Crystal & Symmetry & System & Functional & Remark & Result \\
\hline
tetragonal Cs$_2$LiLaCl$_6$ & P4/mmm, #123 & ε$_{biax}$ = -2% in the (001) plane & r2SCAN0 & - & calculated min. direct gap 5.989 eV \\
tetragonal BaSrZr$_2$O$_6$ & P4/mmm, #123 & - & LDA & - & V/N 14 A^3/atom \\
trigonal PtS$_2$ & P-3m1, #164 & - & r2SCAN+rVV10 & doubtful: it relaxed to a cell whose proportions differ from the given one's by over 8% & calculated min. direct gap 1.083 eV \\
orthorhombic GaAlNSb & Pmm2, #25 & - & PET-OMat-S (machine-learned potential) & - & formation energy -0.2 eV per atom \\
Mn3Ni5 & Im-3m & - & GGA-PBEsol & - & volumetric mass density 8.363 g/cc; mean NN distance 2.454 Å; a-axis lattice constant 5.667 Å; ⟨d$_{NN}$⟩ (Ni site, 8-fold coordination) 2.454 Å \\
orthorhombic Pb$_2$ScNbO$_6$ & Amm2, #38 & +1.5% [100] uniaxial strain & PET-OMAD-S+D3(BJ) (machine-learned potential) & - & V/N 13 A^3/atom \\
trigonal SnSi$_5$C$_4$Ge$_2$ & P3m1, #156 & - & GFN1-xTB (tight binding) & - & near-Fermi-level density of states (DOS, window half-width ≈ 0.4 eV) 0.123 states/eV per atom \\
YLuAl2O6 & Pmma & - & GGA-PBE & - & electron band mass 0.79 m_e \\